Simulation summary

| formula | symmetry | system | functional | remark | result |
|---|---|---|---|---|---|
| polar o-Hf₀.₅Zr₀.₅O₂ with 12.5% of the cations replaced by Ti | - | (001) film at -2% biaxial strain, one quasi-random Hf14Zr14Ti4O64 cell, uniform polarization reversal with the polar and spacer layers swapping roles | LDA | not checked against measurements | energy barrier for polarization reversal 64.6 meV per formula unit; ΔE between final and initial polarization states, E_final − E_initial, with dopants kept on their original sites 0.8 meV per formula unit; switched charge density along c divided by two (P_s) 65.0 μC cm⁻² |
| the reaction CH3CH2OH* → CH2CH2OH* + H* on Ir(111) precovered with 2.9 CH2CHCH2 per nm² | - | 1.03 nm² cell | RPBE//rev-vdW-DF2 | any barrier to entering the layer is left out | E_TS − E(gas-phase reactant) 2.01 eV |
| bare anatase TiO2(101) | - | ordered monolayer of the thiol C7H8S (R-SH → RS* + H*, R = benzyl, H* on a surface anion) | r2SCAN+rVV10 on rev-vdW-DF2 geometries | this kind of calculation missed its lab check; at one density or more, protons moved, so the layer isn't quite the equation's product | packing density with the lowest energy per molecule among 2.58, 3.45 and 5.17 2.58 molecules/nm² |
| the reaction Rh(hfac)(CO)2* → Rh(hfac)(CO)* + CO* on Rh(211) precovered with 5.6 Al per nm² | - | 1.78 nm² cell, hfac: hexafluoroacetylacetonate | harmonic transition-state theory on r2SCAN+rVV10//rev-vdW-DF2 | the same calculation in rev-vdW-DF2 missed its lab check on clean surfaces' barriers; the slab's lower magnetic state isn't used; may be too fast, as any rise to the separated fragments isn't counted | log10 of the fraction of gas-phase collisions with the surface that lead to reaction at 300 °C 0.0 |
| tungstenite (tungsten disulfide) | P6₃/mmc | N replacing S next to the S vacancy, 2H polytype, at the measured lattice, charge -1, C1 symmetry, local vibrational mode: the highest of 4, mainly a stretch of W-N | r2SCAN | - | ν_harm(¹⁵N) − ν_harm(¹⁴N) for isotopic substitution of the defect N -19.4 1/cm |
| acid hydrolysis of the Si–O bond in the SiO₂ cluster model SiF₃-OSiH₃ by aqueous H₃O⁺ | - | 2 further explicit waters, etchant at 1 mol/L, associative path | ωB97M-V/SMD//B3LYP-D4 | this method missed its lab check; the change with temperature is unreliable; probably too high, as the hydronium must stay beside the bond | ΔG‡(80 °C, largest rise from reactants or any earlier minimum) 78.2 kJ mol⁻¹; lg(k/s⁻¹) per bond from Eyring theory at 80 °C and c(etchant) = 1 mol/L 1.3; ΔG‡(160 °C, largest rise from reactants or any earlier minimum) 92.7 kJ mol⁻¹; lg(k/s⁻¹) per bond from Eyring theory at 160 °C and c(etchant) = 1 mol/L 1.8 |
| H-Ge(110) surface with each top Ge atom singly terminated | - | etch step (*Ge)(*GeH)2Ge(NH2) + H2O(g) → (*Ge)(*GeH)Ge(NH2)(OH) + *GeH2 (H2O breaking the Ge-Ge chain bond), 1.36 nm² cell | r2SCAN+rVV10 | - | outward dipole moment of the cell at the TS relative to the unreacted surface 0.19 e Å; charge q on the reacting O at the TS geometry by Hirshfeld partitioning -0.19 e; charge q on the reacting H at the TS geometry by Hirshfeld partitioning 0.03 e; shift in the cell's outward dipole moment in the adsorbed-product state, referenced to the surface before the step 0.12 e Å |
| amorphous In-Zn oxide (In:Zn = 1:2) | - | O atom (bonded to 2 In and 2 Zn; 3.85 Å from the defect) at interstitial H (charge -1; as H on metal; nearest metals Zn at 1.7 Å, Zn at 1.8 Å, In at 2.9 Å, Zn at 3.0 Å and Zn at 3.2 Å) | r2SCAN | not checked against measurements; a learned potential made the glass; usually not the lowest form at this charge; without the cell's charged background, about 0.2 eV higher per unit of positive charge; with the core hole its sign may differ | O 1s XPS binding energy shift (initial-state approximation) referenced to the mean of all O sites in the defect-free film -0.13 eV; O 1s binding energy shift without final-state effects, relative to the same atom in the absence of the defect 0.04 eV |
| ordered Hf₀.₅Zr₀.₅O₂ | Pc | Fe replacing Hf, net spin 6 μB at charge 0 and 5 μB at charge -1 | r2SCAN | the same atoms are lower as another defect; the spin is unsure | ΔQ (0/-1) 2.36 amu^½ Å; maximum atomic displacement between charge states 0 and -1 0.18 Å |
| hydrolysis of the Si–O bond in the SiO₂ cluster model SiF₃-OSiH₃ by H2O in aqueous solution | - | 4 further explicit waters, in pure water, associative path | r2SCAN-D4/SMD//B3LYP-D4 | this method missed its lab check; the change with temperature is unreliable | log10 of the Eyring rate constant per bond (s⁻¹) in pure water at 80 °C 7.1; log10 of the Eyring rate constant per bond (s⁻¹) in pure water at 160 °C 6.6 |
| HfO₂ with an interfacial layer of SiO₂ on Si₀.₇₅Ge₀.₂₅(001) strained to match silicon | - | Si atom (bonded to 1 O at 1.65 Å, 1 Br at 2.25 Å, 1 Si at 2.31 Å and 1 Ge at 2.32 Å; bonded to the added Br; 0.8 Å into the Si0.75Ge0.25 from the Si0.75Ge0.25/SiO2 interface at the channel's upper face) at a Si dangling bond (backed by one Ge, one O and one Si) with added Br (charge 0; 0.2 Å into the Si0.75Ge0.25 from the Si0.75Ge0.25/SiO2 interface at the channel's upper face) in a stack | HSE06 ΔSCF | atoms' shifts narrowly missed their lab check; one small model of the interface; the alloy is an ordered stand-in; the frozen core made Si's shifts 12% too large in test molecules | Si 2p binding energy shift with respect to the same atom without the defect 0.64 eV |
| a 5-atom Ru cluster on α-cristobalite SiO2(101) with 4.9 Cl per nm² | - | lowest form found, unreacted with the surface | rev-vdW-DF2 | the same calculation in r2SCAN+rVV10 missed its lab check; may include a change of the surface itself; rests on an intact structure that is metastable against reacting with the surface; the heaped form may be barely stable, or a saddle | −E_form per atom of the adsorbed cluster, relative to isolated adatoms (positive = stable) 2.76 eV; reaction energy for cluster(N) → cluster(N−1) + isolated adatom, all adsorbed 4.37 eV |
| hydroxyl-terminated hexagonal La₂O₃(0001) with a surface OH density of 10.0 nm⁻² | - | reaction O-TiCl3* + H2O → O-TiCl2(OH)* + HCl (co-reactant's ligand exchange; following O-H* + TiCl4 → O-TiCl3* + HCl; the grafted Ti is bonded to one O and two OH of the surface), 1.20 nm² cell | r2SCAN+rVV10 | - | ZPE contribution to the surface reaction barrier E_a, referenced to the adsorbed reactant -0.14 eV; ZPE correction to the apparent activation barrier, measured from the separated reactants -0.04 eV; ΔE_ZPE of adsorption, prior to reaction 0.10 eV; ZPE(separated products) − ZPE(separated reactants) -0.07 eV |
| gas-phase reaction MoCp2 + Si(OH)2(OSiH3)2 → MoH(OSi(OH)(OSiH3)2)Cp2 | - | second reactant: a molecular model of a geminal silanol; surface modeled: silica | ωB97X-D3(BJ) | - | ΔS_r(T = 298 K, P = 1 bar) -230.6 J/(mol K); ΔZPE of reaction 10.4 kJ mol⁻¹ |
| unsupported (010) thin film of β-phase (C2/m) Ga₂O₃ with a thickness of 7 cation layers | - | indexed on a 12.2 × 3.0 × 5.8 Å cell, bare | one-shot HSE06 on r2SCAN+rVV10 orbitals and geometries | not checked against measurements; the k-mesh can miss a band edge | mean electron affinity χ of the two faces, referenced to the bulk conduction band minimum 5.20 eV |
| bulk LaF3 | P-3c1 | etch reaction LaF3(s) + 2 PEt3(g) → LaF3(PEt3)2(g) | ωB97M-V//r2SCAN+rVV10 | only r2SCAN+rVV10 has a lab check's verdict | overall ΔE per removed atom 2.98 eV |
| InGaZnO₄ in a low-density amorphous state at 5.53 g/cm³ | - | O atom (neighbours Zn at 1.96 Å (which has 4 O), Zn at 1.98 Å (4 O), In at 2.06 Å (5 O)), defect-free, quenched sample 5, 1 eV broadening, energy scale calibrated to ZnO's measured peak | LAK with a full core hole on r2SCAN geometries | such values missed their lab check; a learned potential made the glass | O K-edge absorption onset at a cross section of 0.25 Mb 530.56 eV; spectral centroid E_c of the oxygen K-edge absorption in the range 528 to 548 eV 538.26 eV; O K-edge XAS peak position (1st of 2 peaks) 534.4 eV; energy of the 2nd of 2 maxima in the oxygen K-edge X-ray absorption spectrum 540.8 eV |
| F₂ + bare wurtzite ZnO(101̄0) system | - | coverage 0.75 per nm², reacted: split into 2 × F (on Zn), 1 F-F bond opened | r2SCAN+rVV10 | the gap nearly closes, so it's sensitive to the cell and method | Bader charge of the adsorbate, summed over its original atoms -1.50 e; E_vac(after adsorption) − E_vac(before adsorption) 0.82 eV |
| amorphous multicomponent oxide with In, Ga and Zn cations in a mole ratio of 3:2:1 | - | O atom (bonded to 1 In and 2 Ga; 3.84 Å from the defect) at an O vacancy holding one H (charge -1; as H on metal; the missing O was bonded to 1 In, 1 Ga and 1 Zn; nearest metals In at 1.7 Å, Ga at 1.8 Å, Ga at 2.7 Å, Ga at 3.1 Å and In at 3.7 Å) | HSE06 on r2SCAN geometries | such values missed their lab check; a learned potential made the glass; metals trap two of the electrons, and in HSE06 such forms are almost never as stable as charge +1; includes a lasting rearrangement of the glass | NQCC C_Q for ¹⁷O 6.22 MHz |
| amorphous In-Ga-Zn oxide (In:Ga:Zn = 1:4:1) | - | In atom (with a share of the trapped electrons; neighbours O at 2.14, 2.23, 2.35 and 2.62 Å; nearest metal Zn at 2.90 Å; 4.02 Å from the defect) at interstitial H (charge -1; as a hydroxyl; nearest metals Zn at 2.4 Å, Ga at 2.5 Å, In at 2.6 Å, Zn at 2.7 Å and Zn at 2.7 Å) | HSE06 on r2SCAN geometries | such values missed their lab check, which had only other elements; a learned potential made the glass; it may ionize in a larger cell; metals trap two of the electrons, and in HSE06 such forms are almost never as stable as charge +1 | ¹¹⁵In quadrupolar coupling constant C_Q -328 MHz; η_Q 0.63 |
| hydrolysis of the Zr–O bond in the ZrO₂ cluster model ZrF₃-OZr(OH)₃ by H2O in aqueous solution | - | 3 further explicit waters, in pure water, hydrolysis | ωB97M-V/C-PCM//B3LYP-D4 | this method missed its lab check; the change with temperature is unreliable; the metal has fewer neighbors than in many solids, so may react far more easily than its film; the metal may hold too few waters; ωB97M-V's barriers on metals are below measured ones; forms with a further bridge, which can be much lower, were left out | log10 of the Eyring rate constant per bond (s⁻¹) in pure water at 80 °C 3.8; log10 of the Eyring rate constant per bond (s⁻¹) in pure water at 160 °C 5.5 |
| hydroxylated monoclinic HfO₂(1̄11) surface carrying 2.3 terminal and 2.3 bridging OH per nm², modified by Cl substitution of OH at 3.1 per nm² | - | recoil ejection of HfCl from the surface, kick along the outward normal to the group HfCl as a whole with ligands that it shared with its neighbours, which has 6 Hf-O, 1 Hf-Cl and 1 Cl-Hf bonds to the surface and whose Hf lies 2.51 Å below the highest atom, 1.31 nm² cell at 0 K | r2SCAN | - | mean Bader charge on the bonded Cl neighbors before the kick -0.71 e; mean Bader charge on the bonded Hf neighbors before the kick 2.61 e; mean Bader charge on the bonded O neighbors before the kick -1.31 e |
| rhombohedral LaAlO3 | R-3c | interstitial H, net spin 1 μB at charge 0 and 0 μB at charge -1 | r2SCAN | one charge is never the lowest (negative U) | ΔQ (0/-1) 2.24 amu^½ Å; maximum atomic displacement between charge states 0 and -1 0.77 Å |
| wurtzite GaN | P63mc | Al on Ga's site next to Mn on Ga's site, charge 0, spin 2, about Cs symmetry, nucleus: N with 1 Al at 1.87 Å, 2 Ga at 1.94 Å and 1 Mn at 2.02 Å, 2.02 Å from the atom with the most spin | PBEsol on HSE06 geometries | - | ¹⁴N isotropic hyperfine coupling constant 2.21 MHz; nitrogen-14 anisotropic hyperfine parameter (A∥ − a)/2 0.69 MHz; quadrupolar coupling constant C_Q for nitrogen-14 -1.29 MHz; spin-up minus spin-down electron count in the atom's Voronoi cell 0.090 electrons |
| non-crystalline Ta₂O₅ | - | one Ne atom, at one cell's lowest site, centred 2.55 Å from the nearest atom of the undisturbed glass, closest contact Ne to O 2.63 Å | r2SCAN+rVV10 | not checked against measurements; a learned potential made the glass | ΔE_sol (free gas → dissolved state, negative if exothermic) -0.09 eV; ZPE term in the dissolution energy 0.02 eV |
| Janus monolayer Ge₂STe of SnS type with Ge–S in the top sublayer and Ge–Te in the bottom sublayer | - | uniform polarization reversal at fixed lattice | r2SCAN | not checked against measurements; the gap closes away from the polar form, so it's sensitive to the k-mesh | FE switching barrier height 560.96 meV per 4-atom cell |
| Ga-Zn-O in the amorphous phase (Ga:Zn at. ratio 1:2) | - | Ga atom (bonded to 4 O; 3.77 Å from the defect) at an O vacancy (charge 0; the missing O was bonded to 1 Ga and 2 Zn; nearest metals Zn at 1.3 Å, Ga at 1.6 Å, Zn at 1.7 Å, Zn at 3.4 Å and Ga at 3.5 Å) | r2SCAN | not checked against measurements; a learned potential made the glass; with the core hole its sign may differ | Ga 1s XPS binding energy shift (initial-state approximation) referenced to the mean of all Ga sites in the defect-free film -0.04 eV; Ga 1s binding energy shift without final-state effects, relative to the same atom in the absence of the defect -0.03 eV |
| *SiHBr₂ → *SiHBr + *Br on t-WSi₂(112) (tetragonal phase, Si-terminated) | - | - | harmonic transition-state theory on RPBE//rev-vdW-DF2 | no saddle, as the path falls straight to the products | log10(k_f/s⁻¹) at 200 °C 8.6; log10(k_f/s⁻¹) at 300 °C 9.2; log10(k_f/s⁻¹) at 400 °C 9.6 |
| monoclinic zirconia | P2₁/c | Ti replacing Zr next to the O vacancy, charge +1, spin 1/2, on the O site with 3 Zr at a mean 2.09 Å, about C1 symmetry, nucleus: Zr with 7 O at 2.07 to 2.31 Å, 3.34 Å from the atom with the most spin | DD-PBE0 on HSE06 geometries | - | spin-up minus spin-down electron count in the atom's Voronoi cell 0.003 electrons |
| RuAl(110) with 1.0 F per nm² on its terrace | - | etch step *RuF3 + *F → RuF4(g) (the Ru is an adatom, and takes F from the terrace), 1.00 nm² cell | r2SCAN+rVV10 | r2SCAN+rVV10's magnetism here may be an artefact | Ru-F separation at the saddle point (bond formed in the reaction) 2.33 Å; Al-F separation at the saddle point (bond broken in the reaction) 2.66 Å; Ru-F separation at the saddle point (bond broken in the reaction) 4.22 Å; lower bound on the imaginary frequency of the transition state 142 1/cm |
| rearrangement cyclo[C(CF₃)CHC(CF₃)OSiO]* → SiOC(CF₃)(CHC(CF₃)(O))* on Cu (111) | - | - | harmonic transition-state theory on optB88-vdW//rev-vdW-DF2 | the same calculation in rev-vdW-DF2 missed its lab check on barriers; only an estimate, as no saddle converged | log10(k_f/s⁻¹) at 200 °C 3.0; log10(k_f/s⁻¹) at 300 °C 4.7; log10(k_f/s⁻¹) at 400 °C 6.0; decadic logarithm of the backward rate coefficient in s⁻¹ at 300 °C 13.1 |
| the aqueous equilibrium [Pd(CH3N5)(OH)(H2O)2]⁺ ⇌ [Pd(CH2N5)(OH)(H2O)2] + H⁺ | - | ligand, in any protonation state: 5-aminotetrazolate | PBE0-D3(BJ)/SMD//B3LYP-D4 with no outer waters and a literature proton hydration energy | the same calculation in ωB97M-V/SMD missed its lab check; the method's mean absolute error on like measurements is 4.1 log units | pKa (25 °C) 4.8 |